Si₀.₅Ge₀.₅(100)-(2×1):Cl surface (one Cl on each dimer atom) with 3.3 O per nm² then adsorbed, reaction O(g) → O(surface), 1.23 nm^2 surface supercell | r2SCAN+rVV10 (remark: this method missed its lab check on metals; a rebuilt layer, which a real surface needn't reach; one random arrangement of the alloy) | mean reaction energy (from zero up to this coverage) -6.68 eV
elementary step SiH₂F* → SiH₂* + F* on the Ru/Si-terminated (110) surface of RuSi in the CsCl structure type | harmonic transition-state theory on rev-vdW-DF2 (remark: this method missed its lab check on barriers) | log10 of the forward rate constant in s⁻¹ (200 °C) 3.3 | log10 of the forward rate constant in s⁻¹ (300 °C) 4.9 | log10 of the forward rate constant in s⁻¹ (400 °C) 6.1 | log10 of the backward rate constant in s⁻¹ (300 °C, per site at unit coverages) 12.3
diamond cubic Si (space group Fd-3m), Ta on Si's site, net spin 0 μB at charge +1 and 1 μB at charge 0 | r2SCAN (remark: such energies were too low in their lab check) | vertical emission energy if radiative (electron capture at charge +1) 0.15 eV | vertical photoionization energy (electron release from charge 0) 0.72 eV | vertical photoionization energy (hole release from charge +1) 0.62 eV
fcc Al Σ33(714)/[112̄] symmetric tilt boundary | PBEsol (remark: not checked against measurements) | work of separation 1.80 J/m²
interstitial Cr inside the layer in free-standing monolayer 2H-MoSe2 | HSE06 (remark: the same atoms are lower as another defect; such sites, shapes and spins missed their lab check) | net spin moment (charge +2) 0.0 μB | distance from the Cr atom to its nearest neighbour, Mo (charge +2) 2.31 Å | Bader charge of the Cr atom (charge +2) 0.77 e | net spin moment (charge +1) 1 μB | distance from the Cr atom to its nearest neighbour, Mo (charge +1) 2.31 Å | Bader charge of the Cr atom (charge +1) 0.80 e
zinc-blende BP (space group F4̄3m), H substitutional on P (H(P)) | r2SCAN | distance from the H atom to its nearest neighbour, B (charge +1) 1.23 Å | displacement of the H atom from the lattice site (charge +1) 0.74 Å | distance from the H atom to its nearest neighbour, B (charge -1) 1.19 Å | displacement of the H atom from the lattice site (charge -1) 0.85 Å
SiHCH₃* dissociation to SiCH₃* + H* on the NiSi(111) surface exposing both Ni and Si | rev-vdW-DF2 (remark: the surface itself rearranges; the saddle is mainly another motion than the bond's breaking) | Si-H distance in the transition state (breaking bond) 1.85 Å | magnitude of the transition state's imaginary frequency (rigid slab) 152 cm-1 | net Bader charge on the adsorbate in the transition state 0.21 e | zero-point correction to the forward barrier -0.05 eV
amorphous In-Ga-Zn-O (In:Ga:Zn = 4:2:3), Zn atom (bonded to 4 O at 1.86 to 2.12 Å), sample 4, generated by quenching, no defect introduced | LAK on r2SCAN geometries (remark: such values missed their lab check; a learned potential made the glass) | quadrupole coupling C_Q of ⁶⁷Zn -30.2 MHz
gas-phase dissociative ionization e⁻ + Co(CO)(NO)(SMe2) → Co(CO)(SMe2) + NO⁺ + 2 e⁻ | PBE0-D3(BJ)//ωB97X-D3(BJ) (remark: not checked against measurements) | thermochemical threshold energy at 0 K 11.55 eV
MoP (space group P6̄m2), Alᵢ migration | RPBE on r2SCAN geometries (remark: not checked against measurements) | migration barrier (within the (001) plane) 1.18 eV | migration barrier (in all three dimensions) 1.18 eV | solution energy at the highest saddle (against bulk Al) 5.73 eV
H₃O⁺-assisted hydrolysis of TaO(OH)₂–OTaO(OH)₂ (a cluster mimicking Ta₂O₅) at the Ta–O bond in water, reactants plus 4 explicit H2O, etchant conc. 1 M, hydrolysis route | B3LYP-D4/C-PCM (remark: this method missed its lab check; the metal has fewer neighbors than in many solids, so may react far more easily than its film; the metal may hold too few waters; ωB97M-V's barriers on metals are below measured ones; forms with a further bridge, which can be much lower, were left out) | Gibbs energy rise at 25 °C (between the two points that set ωB97M-V's barrier) 70.4 kJ/mol
gaseous Nb(NtBu)(NEt2)2⁻, anion of: (tert-butylimido)bis(diethylamido)niobium | ωB97M-V//ωB97X-D3(BJ) | ground-state spin multiplicity 1